polar Pca2₁ phase of ZrO2 with 6.25 cat.% Sc and compensating vacancies on 1.56% of O sites, (001) epitaxial film, biaxial strain of 0%, alloy modelled by one Zr30Sc2O63 SQS, spatially uniform switching by oxygen transit through the metal planes, via Pbcm / GGA-PBEsol (remark: not checked against measurements) / switching barrier: 137.5 meV per formula unit / energy of the reversed state relative to the start, with the dopants left in place: 1.5 meV per formula unit / spontaneous polarization (half the charge switched along c): 66.2 μC/cm²
F on O's site in amorphous InGaZnO4 (cooled at 270 K/ps), at an O site originally bonded to Ga at 1.90 Å, Zn at 1.98 Å, Zn at 2.05 Å, In at 2.19 Å / DD-PBE0 (remark: a learned potential made the glass; not checked against measurements; one site in one model; includes a lasting rearrangement of the glass) / transition level below conduction band (+1/-1): -0.30 eV
pristine TiN(100), reaction Mo(MeCp)(CO)2(NO) → Mo(MeCp)(CO)2(NO)* (between the inhibitors; Mo(MeCp)(CO)2(NO) = dicarbonyl(methylcyclopentadienyl)(nitrosyl)molybdenum) at a full inhibitor layer of acetylacetone (enol) (bound by Hacac → C5H7O2* + ½ H2; 3.4 per nm²), less one molecule per cell,, cell footprint 1.78 nm², gas pressure set to 10 Pa / transition-state theory on r²SCAN+rVV10 (remark: not checked against measurements; from a constrained structure, not a true saddle; the top may be a constrained point on the way into the layer; with estimated vibrations) / log10 of the prefactor of the reaction from the adsorbed state in s⁻¹ (250 °C): 11.1 / log10 of the rate constant of the reaction from the adsorbed state in s⁻¹ (250 °C): 7.0
CH4 on CH3-precovered Ru(0001) (6.9 CH3/nm²), supercell area of 1.02 nm² / RPBE//rev-vdW-DF2 (remark: the same calculation in rev-vdW-DF2 missed its lab check on clean surfaces) / adsorption energy (negative if bound): 0.15 eV / change in adsorption energy from the clean surface (positive if weaker): 0.05 eV